Within r2SCAN+SOC, tetragonal Zr4TiZn (space group P4/mmm, No. 123) is found to have a density of states within about 0.2 eV of the Fermi level of 1.214 states/eV per atom.

rhombohedral ordered Hg0.8Zn0.2S (space group R3m, No. 160) was studied in Stillinger-Weber (force field), where its volume equals 23.9 Å³/atom.